Calculated properties

According to r2SCAN, the (100) surface of Sr2Pt2In (C2/c) (19.9 Å film) has a surface energy γ of 0.86 J m⁻².

At the r2SCAN+SOC level, YPdGa (001) (Pnma, no. 62) (slab thickness = 3.8 Å) (remark: doubtful: it includes the strain energy of another functional's geometry) shows a surface energy γ of 1.36 J m⁻².

According to PBEsol, CoCrP₂ (010) (Pmc2₁, no. 26) (slab thickness = 11.5 Å) has a surface energy γ of 2.58 J m⁻².

At the HISS level, the (100) surface of Co2B (I4/mcm) (7.4 Å film) (remark: doubtful: it includes the strain energy of another functional's geometry) shows a surface energy γ of 1.78 J m⁻².

At the r2SCAN+SOC level, Hf₆GaBi₂ (101̄0) (P6̄2m, no. 189) (slab thickness = 6.6 Å) (remark: doubtful: it includes the strain energy of another functional's geometry) shows a surface energy γ of 1.39 J m⁻².

At the LDA level, Li₂TlAsS₄ (100) (I4̄2m, no. 121) (slab thickness = 16.5 Å) (remark: doubtful: it includes the strain energy of another functional's geometry) shows a surface energy γ of 0.39 J m⁻².

At the HSE06 level, CoAgCu₄ (110) (P4mm, no. 99) (slab thickness = 7.3 Å) (remark: doubtful: it includes the strain energy of another functional's geometry) shows a surface energy γ of 1.14 J m⁻².

At the PBEsol level, the (100) surface of YRh2Zn2 (P4/mbm) (18.0 Å film) shows a surface energy γ of 1.94 J m⁻².

At the r2SCAN level, In₄GaAs₃Sb₂ (010) (Cm, no. 8) (slab thickness = 6.6 Å) shows a surface energy γ of 0.53 J m⁻².

At the SevenNet-l3i5 (machine-learned potential) level, V₄Cr₃ (010) (Cm, no. 8) (slab thickness = 5.8 Å) shows a surface energy γ of 3.03 J m⁻².

According to r2SCAN, BaPdS₂ (110) (Cmcm, no. 63) (slab thickness = 17.0 Å) has a surface energy γ of 0.40 J m⁻².

According to HSE06, MgY₂CoO₆ (112̄0) (R3̄, no. 148) (slab thickness = 10.8 Å) (remark: doubtful: it includes the strain energy of another functional's geometry) has a surface energy γ of 1.13 J m⁻².